DFT results

According to r2SCAN, ZrTi2Pt9 [#123] has a 4d orbital population per Zr atom (occupied states) of 2.9, a DOS-weighted average of E − EF over occupied Zr 4d states of -4.36 eV, a 3d orbital population per Ti atom (occupied states) of 2.7, a DOS-weighted average of E − EF over occupied Ti 3d states of -3.57 eV, a 5d orbital population per Pt atom (occupied states) of 9.0 and a DOS-weighted average of E − EF over occupied Pt 5d states of -4.19 eV.